In3AlGaBP6 [Cm]
functional: PBEsol
remark: doubtful: the cell and its end members may not have kept one structure
energy of mixing from GaAl4BP6 and GaIn4BP6 in the Cm structure: -15.85 meV/atom

PtCaBa [P4/nmm]
functional: r2SCAN
remark: doubtful
density of states within about 0.2 eV of the Fermi level: 0.480 states/eV per atom

GaSi3C3N [Pm]
functional: WC
calculated band gap: 2.55 eV

Zn2CdBe2Se5 [R3m]
functional: HSE06
lattice constant a: 3.924 Å
lattice constant c: 48.86 Å

VZnMgO4 [Imma]
functional: BEEF-vdW
remark: doubtful: it includes the strain energy of another functional's geometry
formation energy: -2.20 eV/atom

MgScTiS4 [Imma], Sn substituting for Ti, 1 in 4
functional: r2SCAN
density of states within about 0.4 eV of the Fermi level: 0.236 states/eV per atom
spin polarisation near the Fermi level: 64.13 %
net spin moment of the cell: 2.403 μB
largest spin moment on one atom: 0.913 μB

GaIn3NAs3(010) slab [Cm], 4.0 Å film
functional: HSE06
ionization potential: 5.85 eV

ZnNaCsS2 [C2/c]
functional: HSE06
calculated band gap: 3.54 eV

CaLa3Se4 [Cmmm], P substituting for Se (next to 2 Ca and 4 La), 1 in 16
functional: r2SCAN
density of states within about 0.4 eV of the Fermi level: 0.489 states/eV per atom

Mg2Si [Fm-3m], Nb substituting for Mg, 2.5% Nb
functional: LDA
remark: doubtful: the moment doesn't fit the electron count, so bands are partly filled on this k-mesh
calculated widest gap near the Fermi level: 0.237 eV
calculated gap between filled and empty levels: 0.000 eV
measured: undoped Mg2Si (cubic, Fm-3m): band gap = 0.77 eV

VMoCr2N4 [P-6m2], Al substitutional on Cr (Al_Cr), 25% Al
functional: LDA
density of states within about 0.4 eV of the Fermi level: 0.457 states/eV per atom

FeKO2 [I-42d], Ag substitutional on K (Ag_K), 1 in 8
functional: optB86b-vdW
net spin moment of the cell: 0.000 μB
largest spin moment on one atom: 3.448 μB

AuPd2Ca3(110) slab [P4/mmm], 9.9 Å film
functional: PBEsol
calculated band gap: 0.00 eV

Zn4CdS4Se(100) slab [I-4m2], 3.9 Å film
functional: r²SCAN+D4
ionization potential: 6.06 eV

In2Rh3Mg(110) slab [P4/mmm], 4.5 Å film
functional: r2SCAN
mean distance to the nearest neighbour: 2.695 Å
distance between the film's outermost nuclei: 2.680 Å
shortest distance between two atoms: 2.657 Å

NpOS [P4/nmm], P substituting for S, 1 in 8
functional: PBEsol
net spin moment of the cell: 23 μB
largest spin moment on one atom: 2.642 μB